Simulation summary

| Compound | System | Method | Remark | In 1s binding energy shift in the initial-state approximation, relative to the In mean in the pristine film [eV] | Defect-induced initial-state shift in the In 1s binding energy of the same atom [eV] |
|---|---|---|---|---|---|
| InGaZnO4 in the amorphous phase | In atom (neighbours O at 2.09, 2.14, 2.20, 2.28 and 2.31 Å; H at 1.83 Å; nearest metal Zn at 3.00 Å; 1.83 Å from the defect) at an O vacancy holding one H (charge -1; as H on metal; the missing O was bonded to 3 In and 1 Zn; nearest metals Zn at 1.7 Å, In at 2.0 Å, In at 2.3 Å, In at 2.3 Å and Zn at 3.0 Å) | r2SCAN | not checked against measurements; a learned potential made the glass; it may ionize in a larger cell; metals trap two of the electrons, and in HSE06 such forms are almost never as stable as charge +1; without the cell's charged background, about 0.2 eV higher per unit of positive charge; with the core hole its sign may differ | -0.14 | -0.10 |